Computed values

LiYSe<sub>2</sub> [P3m1] by an independent-particle absorption spectrum (r2SCAN+rVV10, shifted to HSE06's gap) -> electronic permittivity by independent particles 5.77, long-wave birefringence by independent particles 0.100, long-wave refractive index by independent particles 2.40, spread of the onset of absorption between polarisations 0.25 eV, theoretical height of the onset of absorption above the band gap 2.11 eV
anatase TiO2 [I41/amd] by r2SCAN with independent particles and G0W0's gap -> electronic permittivity by independent particles 5.24; vs measured: electronic permittivity = 6.25 (anatase, single crystal, from square of refractive index)
MgCd<sub>2</sub>MoO<sub>6</sub> [R3] by r2SCAN with independent particles and HSE06's gap -> electronic permittivity by independent particles 5.42, Abbe number 11.7, spread of the onset of absorption between polarisations 0.09 eV, limiting solar efficiency of a film 500 nm thick 1.5 %, absorption coefficient at 589 nm 0.00 per μm
YCuS<sub>2</sub> [Pnma] by r2SCAN with independent particles and HSE06's gap -> electronic permittivity by independent particles 6.60, spread of the onset of absorption between polarisations 0.09 eV, limiting solar efficiency of a film 500 nm thick 4.8 %, absorption coefficient at 589 nm 0.00 per μm
Mg<sub>3</sub>ONBr [R3m] by r2SCAN+rVV10 with independent particles and r2SCAN+rVV10's gap -> electronic permittivity by independent particles 4.21, spread of the onset of absorption between polarisations 1.19 eV
MgTa<sub>2</sub>O<sub>3</sub>N<sub>2</sub> [C2/m] by r2SCAN with independent particles and HSE06's gap -> electronic permittivity by independent particles 5.99, Abbe number 11.7, spread of the onset of absorption between polarisations 0.81 eV, limiting solar efficiency of a film 500 nm thick 5.7 %, absorption coefficient at 589 nm 0.00 per μm
SrInON [P6<sub>3</sub>mc] by r2SCAN with independent particles and r2SCAN's gap -> electronic permittivity by independent particles 5.64, spread of the onset of absorption between polarisations 0.37 eV
ZnSe<sub>2</sub>O<sub>5</sub> [Pbcn] by r2SCAN with independent particles and HSE06's gap -> electronic permittivity by independent particles 3.92, Abbe number 27.8, spread of the onset of absorption between polarisations 0.21 eV, absorption coefficient at 589 nm 0.00 per μm
KMgAs [P4/nmm] by an independent-particle absorption spectrum (r2SCAN, shifted to HSE06's gap) -> electronic permittivity by independent particles 6.34, spread of the onset of absorption between polarisations 0.43 eV, theoretical height of the onset of absorption above the band gap 0.08 eV
ordered Ga<sub>0.5</sub>Al<sub>0.5</sub>Sb [P3m1], gap: own, wavelength: 589, thickness: 500 by r2SCAN with independent particles and r2SCAN's gap -> electronic permittivity by independent particles 12.38
ScSI [Pmmn] by an independent-particle absorption spectrum (r2SCAN+D4, shifted to HSE06's gap) -> electronic permittivity by independent particles 5.46, long-wave birefringence by independent particles 0.140, long-wave refractive index by independent particles 2.34, Abbe number 8.5, theoretical height of the onset of absorption above the band gap 0.19 eV
GaTeI [Pnnm], gap: own, wavelength: 2000, thickness: 500 by r2SCAN+rVV10 with independent particles and r2SCAN+rVV10's gap -> electronic permittivity by independent particles 7.46
Ag3HS2 [R-3m] by r2SCAN with independent particles and r2SCAN's gap -> electronic permittivity by independent particles 6.91, spread of the onset of absorption between polarisations 0.09 eV
Rb<sub>2</sub>CdO<sub>2</sub> [Pbcn] by an independent-particle absorption spectrum (r2SCAN, shifted to HSE06's gap) -> electronic permittivity by independent particles 3.38, long-wave birefringence by independent particles 0.111, long-wave refractive index by independent particles 1.84, spread of the onset of absorption between polarisations 0.47 eV, theoretical height of the onset of absorption above the band gap 0.11 eV
Al<sub>2</sub>WO<sub>6</sub> [P312] by r2SCAN+rVV10 with independent particles and G0W0's gap -> electronic permittivity by independent particles 4.45
Ba<sub>3</sub>NbSb<sub>3</sub>O [Pnma] by r2SCAN+rVV10 with independent particles and HSE06's gap -> electronic permittivity by independent particles 9.32, spread of the onset of absorption between polarisations 0.28 eV, absorption coefficient at 589 nm 29.93 per μm
Ba(N<sub>3</sub>)Cl [P2<sub>1</sub>/m], gap: HSE06, wavelength: 589, thickness: 500 by r2SCAN with independent particles and HSE06's gap -> electronic permittivity by independent particles 3.42
CdSiSe<sub>2</sub>S [C222<sub>1</sub>] by r2SCAN with independent particles and HSE06's gap -> electronic permittivity by independent particles 5.49, Abbe number 13.8, spread of the onset of absorption between polarisations 0.41 eV, limiting solar efficiency of a film 500 nm thick 2.0 %, absorption coefficient at 589 nm 0.00 per μm
NaSnTeI [Pmm2] by r2SCAN+rVV10 with independent particles and G0W0's gap -> electronic permittivity by independent particles 15.89, spread of the onset of absorption between polarisations 0.25 eV, limiting solar efficiency of a film 500 nm thick 29.2 %
BrF<sub>3</sub> [Cmc2<sub>1</sub>] by r2SCAN with independent particles and HSE06's gap -> electronic permittivity by independent particles 2.92, Abbe number 30.3, spread of the onset of absorption between polarisations 0.10 eV, absorption coefficient at 589 nm 0.00 per μm
Li<sub>3</sub>TaSe<sub>4</sub> [P-43m] by r2SCAN+rVV10 with independent particles and HSE06's gap -> electronic permittivity by independent particles 4.15, Abbe number 12.8, spread of the onset of absorption between polarisations 0.00 eV, absorption coefficient at 589 nm 0.00 per μm
Rb<sub>3</sub>BN<sub>2</sub> [C2/c], gap: HSE06, wavelength: 589, thickness: 500 by r2SCAN with independent particles and HSE06's gap -> electronic permittivity by independent particles 3.40
K3Sb4O10(BO3) [P-1] by r2SCAN with independent particles and HSE06's gap -> electronic permittivity by independent particles 3.01, Abbe number 42.1, absorption coefficient at 589 nm 0.00 per μm
BaPd<sub>2</sub>S<sub>4</sub> [P2<sub>1</sub>/m] by r2SCAN+rVV10 with independent particles and HSE06's gap -> electronic permittivity by independent particles 8.69, spread of the onset of absorption between polarisations 0.15 eV, limiting solar efficiency of a film 500 nm thick 18.8 %, absorption coefficient at 589 nm 2.03 per μm
Sr2MgH6 [P-3m1] by r2SCAN with independent particles and r2SCAN's gap -> electronic permittivity by independent particles 4.23, Abbe number 15.4, spread of the onset of absorption between polarisations 0.24 eV
AgMgF<sub>5</sub> [C2/c] by r2SCAN with independent particles and HSE06's gap -> electronic permittivity by independent particles 3.39, spread of the onset of absorption between polarisations 0.02 eV, limiting solar efficiency of a film 500 nm thick 10.6 %
Be10P2Se7 [I-4m2] by an independent-particle absorption spectrum (r2SCAN+rVV10, shifted to HSE06's gap) -> electronic permittivity by independent particles 6.32, long-wave birefringence by independent particles 0.025, long-wave refractive index by independent particles 2.51, spread of the onset of absorption between polarisations 2.26 eV, theoretical height of the onset of absorption above the band gap 1.00 eV
Nb<sub>3</sub>TeBr<sub>7</sub> [P3m1] by r2SCAN+rVV10 with independent particles and G0W0's gap -> electronic permittivity by independent particles 7.16, spread of the onset of absorption between polarisations 0.04 eV
Cs<sub>4</sub>BeAs<sub>2</sub> [R-3m] by an independent-particle absorption spectrum (r2SCAN, shifted to HSE06's gap) -> electronic permittivity by independent particles 4.99, spread of the onset of absorption between polarisations 0.03 eV, theoretical height of the onset of absorption above the band gap 0.63 eV
NaReP<sub>2</sub> [P6<sub>3</sub>/mmc] by r2SCAN+rVV10 with independent particles and G0W0's gap -> electronic permittivity by independent particles 13.11, spread of the onset of absorption between polarisations 0.62 eV, limiting solar efficiency of a film 500 nm thick 31.4 %, absorption coefficient at 1064 nm 0.00 per μm
K<sub>5</sub>CuAs<sub>2</sub> [P6<sub>3</sub>/mmc] by r2SCAN+rVV10 with independent particles and HSE06's gap -> electronic permittivity by independent particles 5.81, spread of the onset of absorption between polarisations 0.04 eV, absorption coefficient at 589 nm 7.83 per μm
NaGeNS [Pmn2<sub>1</sub>] by r2SCAN+rVV10 with independent particles and HSE06's gap -> electronic permittivity by independent particles 4.56, limiting solar efficiency of a film 500 nm thick 17.9 %, absorption coefficient at 589 nm 1.26 per μm